DFT results

With DFT-r2SCAN, we obtain for CsKLi2Se4Zr (P2, No. 3) a minimum first-shell distance around K of 3.539 angstrom and a largest K–ligand distance in the first coordination shell of 4.522 angstrom.

Calculations on KO4TaTl2 (Cm, No. 8) with DFT-r2SCAN yield a minimum first-shell distance around K of 2.632 angstrom and a largest K–ligand distance in the first coordination shell of 2.747 angstrom.